First-principles data

scandium aluminum nitride (ScAlN₂) (P4/mmm), (110) surface, 12.8 Å film
functional: r²SCAN
CBM depth below vacuum: 2.1 eV

magnesium cadmium sulfide (Mg₄CdS₅) (R3m), (112̄0) surface, 4.1 Å film
functional: GGA-PBE
CBM depth below vacuum: 3.4 eV

magnesium zinc oxide (Mg₃ZnO₄) (P4/mmm), (110) surface, 6.3 Å film
functional: r²SCAN
CBM depth below vacuum: 2.0 eV

strontium tin sulfide (SrSnS₃) (Pnma), (010) surface, 7.7 Å film
functional: DFT-LDA
CBM depth below vacuum: 4.8 eV

CaCdCl4 (C2/m), sheet, 2 layers
functional: PBE+D3(BJ)
CBM depth below vacuum: 4.1 eV

Ge3Si (P3m1), (11-20) surface, 7.9 Å film, hydrogen-capped
functional: GGA-PBE
CBM depth below vacuum: 3.3 eV

MgLa2TiO6 (P21/c), (010) surface, 8.4 Å film
functional: DFT-LDA
CBM depth below vacuum: 3.2 eV

CsKSe (F-43m), (110) surface, 5.7 Å film
functional: AM05
CBM depth below vacuum: 1.3 eV

indium gallium oxide (InGaO₃) (R3c), (112̄0) surface, 7.9 Å film
functional: GGA-PBE
CBM depth below vacuum: 5.5 eV

cadmium magnesium sulfide (CdMgS₂) (P3m1), (112̄0) surface, 4.1 Å film
functional: DFT-LDA
CBM depth below vacuum: 3.8 eV

hafnium zirconium sulfide (HfZrS₄) (P2₁/m), 2D sheet, 2 layers
functional: r2SCAN+rVV10
CBM depth below vacuum: 5.3 eV

SnGePI (Pmn21), sheet, 2 layers
functional: DFT-LDA
CBM depth below vacuum: 4.5 eV

Ge3SSeTe (Cm), (010) surface, 6.0 Å film
functional: GGA-PBE
CBM depth below vacuum: 4.4 eV

anatase TiO2 (I41/amd), (100) surface, 7.5 Å film
functional: GGA-PBEsol
CBM depth below vacuum: 4.9 eV
expt.: TiO2 (anatase, I41/amd): electron affinity = 3.9 eV

GeO2, (001) film, about 7 Å thick, with Sn for the outermost Ge
functional: r²SCAN
CBM depth below vacuum: 5.3 eV

rocksalt yttrium nitride(001), 12.3 Å film
functional: WC
CBM depth below vacuum: 2.8 eV

B3 magnesium telluride(110), 6.9 Å film
functional: HSE
CBM depth below vacuum: 3.2 eV

ferroelectric lithium niobate(112̄0) (R3c), 10.4 Å film
functional: GGA-PBE
CBM depth below vacuum: 3.5 eV
expt.: LiNbO3 (R3c): electron affinity = 1.5 eV

hafnium titanate (HfTiO₄) (P4̄2₁m), (100) surface, 9.4 Å film
functional: GGA-PBEsol
CBM depth below vacuum: 4.6 eV

lutetium tantalate (LuTaO₄) (Pc), (010) surface, 15.1 Å film
functional: HSE
CBM depth below vacuum: 3.0 eV

Sb₄Se₃Te₃ (Pm), 2D sheet, 2 layers
functional: HSE06@PBE
remark: doubtful
CBM depth below vacuum: 4.0 eV

lead cadmium sulfide (PbCdS₂) (R3̄m), (101̄0) surface, 5.8 Å film
functional: PBE+D3(BJ)
CBM depth below vacuum: 3.9 eV

Al₃Sb₂P(100) (I4̄m2), 4.2 Å film
functional: GGA-PBE
CBM depth below vacuum: 3.8 eV

monoclinic germanium phosphide, 2D sheet, 2 layers
functional: r2SCAN+D3(BJ)
CBM depth below vacuum: 4.1 eV